Computed values

compound  symmetry  system  functional  remark  result
ZrTeS<sub>4</sub>  -  Sb<sub>S</sub> defect (next to 2 Te and 1 Zr) in a sheet, 1 in 48  HLE17  doubtful: the cells may differ in a second way, such as a distortion that only some of them made, so their differences needn't come from the stated change  ionization energy 7.68 eV
Cs2KInCl6  Fm-3m  (110) surface, 15.4 Å film  r2SCAN  -  E<sub>surf</sub> 0.19 J/m2